First-principles data

## tetragonal BaMn2SbAs (#107)
r²SCAN results
largest atomic moment: 4.00 μB
magnetisation: 0.00 T
lead of parallel spins over the best other order: -364 meV per magnetic atom

## V2OF5 (P1)
r²SCAN+rVV10 results
largest atomic moment: 1.32 μB
magnetisation: 0.37 T
lead of parallel spins over the best other order: 5 meV per magnetic atom